We ran vdW-DF-cx on Ca3La5Se8 (space group No. 166) and found that its D(E) averaged from about 0.4 eV below to about 0.4 eV above EF is 0.476 states/eV per atom.

When a neutral Co vacancy in MnCoNi6 (space group C2/m) (32-atom cell) is calculated with r2SCAN meta-GGA, the D(E) averaged from about 0.4 eV below to about 0.4 eV above EF is 0.864 states/eV per atom, the electron spin polarization in an energy window around EF is -64.22 %, the cell spin magnetic moment is 37.45 μ_B and the highest spin magnetic moment among all atomic sites is 3.624 μ_B.

We ran MACE-MPA-0 (machine-learned potential) on Ba6NiAu (space group No. 163) and found that its heat of formation is -0.19 eV/atom.

We ran HSE06 hybrid DFT on v_Ni⁰ in SrNi2V2O8 (space group No. 148) (52-atom cell) and found that its calculated widest DOS gap near the Fermi level EF is 2.581 eV, its calculated gap between the highest occupied and lowest unoccupied levels is 0.122 eV, its cell spin magnetic moment is 0.000 μ_B and its highest spin magnetic moment among all atomic sites is 1.722 μ_B.

We ran r2SCAN+D3(BJ) on a sheet of Sb6SeTe8 (space group C2/m) (1 layer) and found that its calculated band-gap energy is 0.83 eV.

We ran DFT (PBEsol) on Sn3CdTe4 (space group Cmmm) and found that its bulk modulus K is 50 GPa.

When ZrPbO4 (space group I41md) is calculated with DFT (PBEsol), the C13 is 140.5 GPa, the C33 is 321.6 GPa, the C44 is 66.74 GPa, the Poisson's ratio (Hill) is 0.327, the vL (polycrystal) is 5.904 km s⁻¹ and the polycrystalline shear wave velocity is 2.994 km s⁻¹.

We ran r2SCAN meta-GGA on Sr4Pt2Cu6PbAs7 (space group No. 8) (far pair) and found that its D(E) averaged from about 0.4 eV below to about 0.4 eV above EF is 0.356 states/eV per atom.

We ran r2SCAN meta-GGA on As_S in CuBSSe (space group No. 24) (1 in 8) and found that its unit-cell parameter a is 5.050 Å, its cell parameter along the b axis is 5.265 Å, its length of lattice vector c is 9.382 Å, its average distance from the impurity site to the 2 nearest atoms is 2.055 Å and its volumetric strain based on volume per atom is 1.170 %.

We ran HSE06 hybrid DFT on a (0001)-cut slab of Ge3N4 (germanium(IV) nitride) (about 8 Å thick) and found that its calculated minimum vertical band gap is 1.974 eV.

We ran mBEEF on V_Si⁰ (site 3 of 7) in Sn5Si7 (space group No. 25) (24-atom cell) (remark: doubtful) and found that its cell spin magnetic moment is 0.203 μ_B and its highest spin magnetic moment among all atomic sites is 0.034 μ_B.

When Se_P in Cr4GeC2P (space group No. 187) (1 in 4) is calculated with DFT (PBEsol) (remark: doubtful), the D(E) averaged from about 0.4 eV below to about 0.4 eV above EF is 0.932 states/eV per atom, the electron spin polarization in an energy window around EF is 8.71 %, the cell spin magnetic moment is 5.67 μ_B and the highest spin magnetic moment among all atomic sites is 0.556 μ_B.